According to DFT-LDA, Au2Ti (I4/mmm) has an energy of formation of -0.50 eV per atom.

According to GGA-PBEsol, AlScSn (Cmcm) has an energy of formation of -0.46 eV per atom.

According to GGA-PBEsol, GaN6Sc4Y (P-3m1) has an energy of formation of -1.69 eV per atom.

At the RPA@r2SCAN level, HfPd5 (Cmmm) shows an energy of formation of -0.65 eV per atom.

At the HSE06+D3(BJ) level, Hf3S5Te3Zr (P3m1) (remark: doubtful: it includes the strain energy of another functional's geometry) shows an energy of formation of -1.50 eV per atom.

According to r²SCAN, NbSc2Zn (P4/mmm) has an energy of formation of -0.12 eV per atom.

At the PET-MAD-S 1.6 (machine-learned potential) level, Au2GeS4Zn (I-4) shows an energy of formation of -0.32 eV per atom.

At the SevenNet-0 (machine-learned potential) level, InSb (indium(III) antimonide) (R-3m) shows an energy of formation of -0.01 eV per atom. Experimentally, InSb (cubic, F-43m) has a formation enthalpy of -30.5 kJ/mol (298 K).